Calculated properties

crystal  space group  functional  relative energy E_rel (reference: Pna21 ordering) [meV atom⁻¹]
ordered Cd0.5Hg0.5S  P21  r²SCAN  -0.375